First-principles data

Within r2SCAN+rVV10, one H2 molecule in hydrogenated amorphous silicon carbonitride (SiCN:H) with 39% H (modelled as Si36N22C28H54) (at one cell's bottleneck, centred 2.03 Å from the nearest atom of the undisturbed glass, closest contact H to H 2.22 Å, at the transition state) (remark: the glass is a bond-switching model) is found to have a Bader charge of the molecule of 0.00 e, a bond length in the molecule of 0.744 Å, a largest displacement of an atom of the glass of 0.24 Å and a strain energy of the glass of 0.03 eV. Within harmonic transition-state theory on rev-vdW-DF2, the TiSi2(131) surface step SiCl2I(ad) → SiCl2(ad) + I(ad) (Strukturbericht C54, Si/Ti-terminated, cell edges a < b < c) (remark: this method missed its lab check on barriers) is found to have a log10 of the forward rate constant in s⁻¹ (200 °C) of 6.9, a log10 of the forward rate constant in s⁻¹ (300 °C) of 7.9, a log10 of the forward rate constant in s⁻¹ (400 °C) of 8.6 and a log10 of the backward rate constant in s⁻¹ (300 °C, per site at unit coverages) of -0.1.